crystal  space group  system  method  remark  result
orthorhombic cadmium tin oxide CdSn₃O₄  No. 38  +2% biaxial strain in the (001) plane  r²SCAN+D3(BJ)  -  N(E) within ~0.2 eV of EF 0.023 states/eV per atom; strain energy 6.531 meV/atom; mean in-plane stress (negative in compression) 2.948 GPa
HfSnSe2Te2  P-3m1  -  SCAN+rVV10  -  average volume per atom 29.1 A^3/atom
trigonal magnesium cadmium tin sulfide MgCdSnS₃  No. 156  +0.5% biaxial strain in the (11-20) plane  HSE06  without LO-TO splitting  highest optical phonon frequency at Γ 299 cm^-1
orthorhombic SiTe₂  No. 72  -  MACE-MPA-0+D3(BJ) (machine-learned potential)  doubtful: it relaxed to a cell whose proportions differ from the given one's by over 8%  average volume per atom 31.2 A^3/atom